First-principles data

v2-sregTM gives Cs4BeAs2 [R-3m] an effective mass of electrons of 0.34 m₀.
PBEsol predicts that orthorhombic ordered Hf$_{0.25}$Zr$_{0.5}$Ti$_{0.25}$N [Pmm2, no. 25] has an electronic density of states near the Fermi level (within about 0.2 eV) of 0.357 states/eV per atom, a shear modulus (VRH average) of 169.2 GPa, a Young's modulus E in the Hill approximation of 421.2 GPa, a ν$_{VRH}$ of 0.244, a longitudinal sound velocity v$_{l}$ (polycrystalline) of 7.600 km/s and a polycrystalline shear wave velocity of 4.420 km/s.
r2SCAN predicts that PtPd2Zn [Pmmm] has an electron-phonon interaction constant lambda of 0.467 and an electronic mean free path at T = 300 K of 6.715 nm.
HSE06 predicts that rhombohedral ordered GaP$_{0.125}$As$_{0.75}$Sb$_{0.125}$ [R3m, no. 160] has a theoretical direct band gap of 0.511 eV.